At the HSE06 level, a neutral O vacancy (site 2 of 2) in BaBiO3 in R3 (30-atom cell, from the pure elements) (remark: doubtful: it includes the strain energy of another functional's geometry) shows an E_f of 0.98 eV.
According to r²SCAN, half-Heusler TiNiGe has a vL (polycrystal) of 6.522 km s⁻¹, a polycrystalline transverse sound velocity of 3.747 km s⁻¹ and a ΘD (elastic) of 504.9 K.
According to PBEsol, MnCo2Al3 (110) in P4/mmm (8.0 Å film) has an average distance from each atom to its closest neighbor of 2.421 angstrom, a film thickness t from the outermost nuclear positions of 6.245 angstrom and a minimum nearest-neighbour distance of 2.379 angstrom.
According to HISS+SOC, tetradymite-type Sb2SeTe2 has a calculated occupied-unoccupied gap of 0.126 eV.